## intermediate minimum on the potential energy surface for the gas-phase ligand exchange AlH(CH₃)₂ + Al(C₂H₅)₃ → Al(C₂H₅)(CH₃)₂ + AlH(C₂H₅)₂, singlet, with both the old and the new bonds
r2SCAN-D4//ωB97X-D3(BJ) results
remark: not checked against measurements
H(298 K) − ΣH(free reactants, 298 K): -127.8 kJ/mol

## intermediate of the gas-phase ligand exchange Ni(CH2CHCH2)Cp + AlCl3 → NiCpCl + Al(CH2CHCH2)Cl2, singlet, with both the old and the new bonds
PBE0-D3(BJ)//ωB97X-D3(BJ) results
remark: not checked against measurements; spin-contaminated
H(298 K) − ΣH(free reactants, 298 K): -92.2 kJ/mol

## reactant complex of the gas-phase ligand exchange Al(CH3CH(CH3)O)(CH3)2 + Zn(C2H5)2 → Al(CH3CH(CH3)O)(C2H5)(CH3) + Zn(C2H5)(CH3), singlet
r2SCAN-D4//ωB97X-D3(BJ) results
remark: not checked against measurements
H(298 K) − ΣH(free reactants, 298 K): -90.4 kJ/mol

## pre-reaction complex of the gas-phase ligand exchange TiF₄ + Al(C₂H₅)₃ → Ti(C₂H₅)F₃ + Al(C₂H₅)₂F, singlet
PBE0-D3(BJ)//ωB97X-D3(BJ) results
remark: not checked against measurements
H(298 K) − ΣH(free reactants, 298 K): -23.7 kJ/mol

## intermediate of the gas-phase ligand exchange RuCp2 + AlH3 → RuHCp + AlH2Cp, singlet, with both the old and the new bonds
ωB97M-V//ωB97X-D3(BJ) results
remark: not checked against measurements
H(298 K) − ΣH(free reactants, 298 K): -25.5 kJ/mol

## reactant complex of the gas-phase oxygen transfer MoI4 + N2O → MoOI4 + N2, triplet
PBE0-D3(BJ)//ωB97X-D3(BJ) results
remark: not checked against measurements
H(298 K) − ΣH(free reactants, 298 K): -6.7 kJ/mol

## the reactant complex of the gas-phase ligand exchange RhF6 + Al(CH3)2Cl → RhClF5 + Al(CH3)2F, quartet
PBE0-D3(BJ)//ωB97X-D3(BJ) results
remark: not checked against measurements
H(298 K) − ΣH(free reactants, 298 K): -327.6 kJ/mol

## pre-reaction complex in the gas-phase reaction of MoOCl₄ with cyclo[OSiH₂OSiH₂OSiH₂] to give MoO(OSiH₂OSiH₂OSiH₂Cl)Cl₃, singlet; second reactant: a molecular model of a siloxane ring of three Si; surface modeled: silica
PBE0-D3(BJ)//ωB97X-D3(BJ) results
remark: not checked against measurements
H(298 K) − ΣH(free reactants, 298 K): -37.2 kJ/mol

## reactant complex of the gas-phase protolysis Ir(acac)(CO)2 + CH3OH → Ir(CH3O)(CO)2 + Hacac, singlet; Hacac: acetylacetone (enol), acac: acetylacetonate
PBE0-D3(BJ)//ωB97X-D3(BJ) results
remark: not checked against measurements
H(298 K) − ΣH(free reactants, 298 K): 20.0 kJ/mol

## product complex for the gas-phase ligand-exchange reaction Rh(CH₂CHCH₂)₃ + BH₃ → RhH(CH₂CHCH₂)₂ + BH₂CH₂CHCH₂, singlet
r2SCAN-D4//ωB97X-D3(BJ) results
remark: not checked against measurements
H(298 K) − ΣH(free reactants, 298 K): -110.5 kJ/mol

## post-abstraction complex for TiCl₄ + H → TiCl₃ + HCl (gas phase), doublet
PBE0-D3(BJ)//ωB97X-D3(BJ) results
remark: not checked against measurements
H(298 K) − ΣH(free reactants, 298 K): -92.8 kJ/mol

## the reactant complex of the gas-phase reaction Al(CH3)3 + SiCl(OSiH3)3 → Al(CH3)2Cl + Si(CH3)(OSiH3)3, singlet; second reactant: a molecular model of a chloride; surface modeled: silica
ωB97M-V//ωB97X-D3(BJ) results
remark: not checked against measurements
H(298 K) − ΣH(free reactants, 298 K): -54.1 kJ/mol

## pre-reaction complex of the gas-phase ligand exchange MoF₆ + AlH₃ → MoHF₅ + AlH₂F, singlet
ωB97M-V//ωB97X-D3(BJ) results
remark: not checked against measurements
H(298 K) − ΣH(free reactants, 298 K): -19.8 kJ/mol

## reactant-complex minimum on the gas-phase potential energy surface for HCl + Si(NH₂)₄ → NH₃ + SiCl(NH₂)₃, singlet; second reactant: a molecular model of an amino group; surface modeled: silicon nitride
PBE0-D3(BJ)//ωB97X-D3(BJ) results
remark: not checked against measurements
H(298 K) − ΣH(free reactants, 298 K): -46.8 kJ/mol

## product complex of the gas-phase reaction Ti(N(CH3)2)4 + cyclo[NHSiH2NHSiH2] → Ti(cyclo[NSiH2NHSiH2])(N(CH3)2)3 + HN(CH3)2, singlet; second reactant: a molecular model of a silazane ring of two Si; surface modeled: silicon nitride
PW6B95-D3(BJ)//ωB97X-D3(BJ) results
remark: not checked against measurements; a structure keeps a stray imaginary mode
H(298 K) − ΣH(free reactants, 298 K): -75.7 kJ/mol

## reactant complex of the gas-phase reaction Hf(CH3O)3Cp + HOSiH2OSiH2OH → Hf(OSiH2OSiH2OH)(CH3O)2Cp + CH3OH, singlet; second reactant: a molecular model of a pair of neighbouring silanols; surface modeled: silica
ωB97M-V//ωB97X-D3(BJ) results
remark: not checked against measurements
H(298 K) − ΣH(free reactants, 298 K): -76.2 kJ/mol

## reactant complex of the gas-phase oxidative addition Rh(acac) + NH3 → RhH(acac)(NH2), triplet; acac: acetylacetonate
r2SCAN-D4//ωB97X-D3(BJ) results
remark: not checked against measurements; a ground state's spin is unsure
H(298 K) − ΣH(free reactants, 298 K): -120.6 kJ/mol

## product complex of the gas-phase reaction HfCpCl3 + Si(CH3)(OSiH3)3 → Hf(CH3)Cl3 + Si(OSiH3)3(cyclo[CHCHCHCHCH]), singlet; second reactant: a molecular model of a methyl; surface modeled: a low-k organosilicate
r2SCAN-D4//ωB97X-D3(BJ) results
remark: not checked against measurements
H(298 K) − ΣH(free reactants, 298 K): 136.4 kJ/mol

## reactant complex of the gas-phase reaction Si(CH3)2(N(CH3)2)2 + SiH3NHSiH3 → Si(CH3)2(N(CH3)2)(N(SiH3)2) + HN(CH3)2, singlet; second reactant: a molecular model of an imide bridge; surface modeled: silicon nitride
r2SCAN-D4//ωB97X-D3(BJ) results
remark: not checked against measurements
H(298 K) − ΣH(free reactants, 298 K): -30.3 kJ/mol

## intermediate of the gas-phase reaction RuCp2 + Si(OH)3(Si(OH)3) → Ru(Si(OH)3)Cp + Si(OH)3(cyclo[CHCHCHCHCH]), singlet, whose only reacting bonds are the old Ru-C and the new Ru-Si; second reactant: a molecular model of an oxygen vacancy, which is an Si-Si bond; surface modeled: silica
PBE0-D3(BJ)//ωB97X-D3(BJ) results
remark: not checked against measurements
H(298 K) − ΣH(free reactants, 298 K): 10.5 kJ/mol

## post-reaction complex for the gas-phase silyl transfer Rh(CH₂CHCH₂)₃ + SiH₄ → Rh(CH₂CHCH₂)₂(SiH₃) + CH₃CHCH₂, singlet
PBE0-D3(BJ)//ωB97X-D3(BJ) results
remark: not checked against measurements
H(298 K) − ΣH(free reactants, 298 K): -87.4 kJ/mol

## the reactant complex of the gas-phase abstraction Mo((CH3)3CN)2(N(CH3)2)2 + H → Mo(CH3C(CH2)(CH3)N)((CH3)3CN)(N(CH3)2)2 + H2, doublet
ωB97M-V//ωB97X-D3(BJ) results
remark: not checked against measurements
H(298 K) − ΣH(free reactants, 298 K): -48.2 kJ/mol

## intermediate minimum on the potential energy surface for the gas-phase ligand exchange AlF₃ + Al(CH₃)₃ → Al(CH₃)F₂ + Al(CH₃)₂F, singlet, with both the old and the new bonds
PBE0-D3(BJ)//ωB97X-D3(BJ) results
remark: not checked against measurements
H(298 K) − ΣH(free reactants, 298 K): -165.8 kJ/mol

## product complex of the gas-phase ligand exchange Ir(hfac)(CO)2 + AlH3 → IrH(CO)2 + AlH2(hfac), singlet; hfac: hexafluoroacetylacetonate
PW6B95-D3(BJ)//ωB97X-D3(BJ) results
remark: not checked against measurements
H(298 K) − ΣH(free reactants, 298 K): -279.4 kJ/mol